F on O's site in amorphous In-Ga oxide (In:Ga = 1:1), at an O site originally bonded to In at 2.05 Å, In at 2.06 Å, In at 2.09 Å, Fermi level at the conduction band minimum, against ½F2 and ½O2
functional: DFT (r2SCAN)
remark: a learned potential made the glass; not checked against measurements; one site in one model
E_f (q = +1): -1.04 eV

wet-etch reaction in which aqueous F⁻ breaks the Si-H bond of a Si(GeH3)(SiH3)2-H cluster modeling SiGe, plus 3 explicit H2O, etchant conc. 1 M, proceeding associatively
functional: ωB97M-V/SMD//B3LYP-D4
remark: this method missed its lab check
Gibbs free energy of activation ΔG‡ at 25 °C for the greatest climb from the reactants or any previously reached minimum: 130.7 kJ mol⁻¹
log10 of the pseudo-first-order Eyring rate constant per bond in s⁻¹ at 25 °C and 1 mol/L etchant: -10.1
log_10 of the per-bond second-order Eyring rate constant (M⁻¹ s⁻¹) at 25 °C in the dilute limit: -10.1

amorphous InGaZnO4 with 6.9 OH groups/nm², O atom (bonded to 2 H, and to Ga of the surface; donating an H bond to O) of intact adsorbed H2O, adsorbed at an areal density of 0.86/nm²
functional: r2SCAN on r2SCAN+rVV10 geometries
remark: one small patch, and a learned potential made the glass; the surface is metastable, as it has a lower form
ground-state Bader charge of O: -1.33 e
net Bader charge of the core-ionized oxygen atom, core-hole charge included: -0.85 e
adsorbate Bader electron gain in the core-hole state (overstates charge transfer): 0.24

amorphous InGaZnO_x (In/Ga/Zn molar ratio 1/3/2), interstitial H (charge 0; as H on metal; nearest metals Zn at 1.7 Å, Zn at 1.9 Å, Zn at 2.7 Å, In at 2.8 Å and Zn at 2.8 Å)
functional: DFT (r2SCAN)
remark: not checked against measurements; a learned potential made the glass; this form is never the stable one in HSE06
square root of the second central moment of the full EPR spectrum due to In, Ga and H hyperfine interactions: 14.6 mT
rms width of the whole ESR spectrum from In, Ga and H hyperfine coupling with the dominant nucleus omitted: 3.2 mT
fractional spin participation ratio in a supercell of approximately 170 atoms: 0.047